Calculated properties

According to transition-state theory on HSE06-D3(BJ)//r²SCAN+rVV10, the reaction O-H* + HfCp(NMe2)3 → O-Hf(C5H5)(NMe2)2* + HNMe2 (HfCp(NMe2)3 = (cyclopentadienyl)tris(dimethylamido)hafnium) on SiOCH, modeled as methylated amorphous SiO2 with 2.8 Si-CH3 and 1.4 OH per nm² (in-plane cell area 1.45 nm², pressure of the gas 10 Pa) (remark: r2SCAN+rVV10 missed its lab check on sticking probabilities; one patch of a glass that a learned potential made; the slab may have a lower form) has an Arrhenius activation energy Ea with the adsorbed state as initial state, T = 250 °C of 0.11 eV, a lg(k/s⁻¹) for the reaction starting from the adsorbed state, 250 °C of 11.4, a log10 of the reverse rate constant in s⁻¹ at 250 °C of 3.2 and a log10 of the fraction of impinging molecules that react at 250 °C of 0.0.